Calculations on a self-trapped electron in B2 Cd2 O5 (P-1) with r2SCAN meta-GGA (remark: no self-trapped carrier was found) yield a polaron stabilization energy of 0.00 eV. With r²SCAN+rVV10, we obtain for the (021) surface of C6H5Br3Se (C2/c) (ending in H (out of HBr) over half a plane of C2H2Br2, H, C, C, Br (out of HBr) and H) an outward relaxation of surface H atoms relative to the slab center of -0.22 Å. With r2SCAN meta-GGA, we obtain for a Cu4 In1 Tb1(100) slab (F-43m) (top layer a half layer of Tb, then 2 Cu) a surface energy of 1.57 J/m2. Calculations on a Bi1 Si1 Te3(10-13) slab (P-31m) (top layer Te, then Te, a half layer of Si2Te2, Bi, Te and Te) with r²SCAN+rVV10 yield a surface energy of 0.27 J/m2.